* HgIn₃ (Pm-3m): r2SCAN E_form 0.0 eV/atom
* Sr₃Cd₂ (P4/mbm): r2SCAN E_form -0.3 eV/atom
* Li3Be4Si4 (I4/mmm): r2SCAN E_form 0.0 eV/atom
* LiRhF4 (P21/c): r2SCAN E_form -2.3 eV/atom
* Li₂HgSiTe₄ (I-42m): r2SCAN E_form -0.5 eV/atom
* Hf₂BiP (P6₃/mmc): r2SCAN E_form -0.9 eV/atom
* hexagonal Ti₅Si₃: r2SCAN E_form -0.8 eV/atom [measured: formation enthalpy -579 kJ/mol (hexagonal)]
* ZnTiH₂Se₄ (P-1): r2SCAN+D4 E_form -0.6 eV/atom
* RbAgTe (P213): vdW-DF-cx E_form -0.6 eV/atom
* HgIn (P-3m1): r2SCAN+rVV10 E_form 0.0 eV/atom
* cubic TiH₂: r2SCAN E_form -0.5 eV/atom [measured: formation enthalpy -144 kJ/mol (cubic, 298 K)]
* Li₂PtGe (F-43m): r2SCAN E_form -0.7 eV/atom
* CaLu₂Po₄ (Cmmm): r2SCAN+rVV10 E_form -1.2 eV/atom
* Zr4P3Te2 (R3m): r2SCAN+rVV10 E_form -1.4 eV/atom
* PbHgSnTe₃ (R3m): r2SCAN+rVV10 E_form -0.3 eV/atom
* ordered Hf₀.₅Ti₀.₅SeS₂ (Pm): r2SCAN+D4 E_form -1.2 eV/atom